{"formula": "rock-salt GdN", "case": "-4.5% biaxial strain in the (001) plane", "xc": "DFT (PBE)", "net magnetic moment [μB per atom]": 3.5, "experimental value": "unstrained GdN (Fm-3m): saturation moment per atom = 3.3 μB (0 K)"}
{"formula": "cubic Sr₂MnFeO₆", "sg": "No. 225", "case": "at 5 GPa", "xc": "DFT (PBEsol)", "net magnetic moment [μB per atom]": 0.7}
{"formula": "CsCrNb2O7", "sg": "Pmc21", "xc": "PBE+U", "net magnetic moment [μB per atom]": 0.3}
{"formula": "VAlO3", "sg": "R32", "xc": "AM05", "net magnetic moment [μB per atom]": 0.4}
{"formula": "rhombohedral NbV₂MoS₆", "sg": "No. 146", "xc": "DFT (r2SCAN)", "remark": "doubtful: it relaxed to a cell whose proportions differ from the given one's by over 8%", "net magnetic moment [μB per atom]": 0.5}
{"formula": "η-Mo₄Co₂C", "xc": "DFT (PBE)", "net magnetic moment [μB per atom]": 0.1}
{"formula": "cubic Na₃MoF₆", "sg": "No. 225", "case": "at 15 GPa", "xc": "HSE06@PBE", "net magnetic moment [μB per atom]": 0.3}
{"formula": "trigonal RbFeS₂O₈", "sg": "No. 164", "xc": "DFT (r2SCAN)", "net magnetic moment [μB per atom]": 0.0}
{"formula": "Sr2ZrRuO6", "sg": "I4/m", "case": "+3.6% biaxial strain in the (001) plane, other dimensions held", "xc": "DFT (PBEsol)", "net magnetic moment [μB per atom]": 0.2}
{"formula": "trigonal Hf₃VS₈", "sg": "No. 164", "xc": "HSE03", "net magnetic moment [μB per atom]": 0.1}
{"formula": "rhombohedral BaMnO₃", "sg": "No. 160", "case": "+3% biaxial strain in the (0001) plane", "xc": "optB88-vdW", "net magnetic moment [μB per atom]": 0.2}
{"formula": "La2ScFeO6", "sg": "R-3", "xc": "DFT (r2SCAN)", "net magnetic moment [μB per atom]": 0.5}
{"formula": "trigonal MoReSe₃Te", "sg": "No. 156", "case": "at 6 GPa", "xc": "LDA (VWN)", "net magnetic moment [μB per atom]": 0.0}
{"formula": "Fe2CoMn", "sg": "R3m", "xc": "DFT (PBEsol)", "remark": "doubtful", "net magnetic moment [μB per atom]": 1.0}
{"formula": "orthorhombic Cs₂VP₂", "sg": "No. 72", "xc": "DFT (PBE)", "net magnetic moment [μB per atom]": 0.2}
{"formula": "orthorhombic MnPtTe₂", "sg": "No. 51", "case": "+2% uniaxial strain along [100], other dimensions held", "xc": "DFT (PBEsol)", "net magnetic moment [μB per atom]": 0.8}